Within DD-RSH-CAM, substitutional Sb on the Al site (Sb_{Al}) in Ga₇AlAs₈ (space group F-43m) (ordered phase of the alloy) (remark: a further charge may be stable) is found to have a max. stable charge state q of 2 e and a minimum stable charge q_min of 0.00 e.
Re on Mg's site in MgZn7Se8 (space group F-43m) (an ordered alloy) was studied in DD-RSH-CAM (remark: a charge may not be stable), where its max. stable charge state q equals 3 e.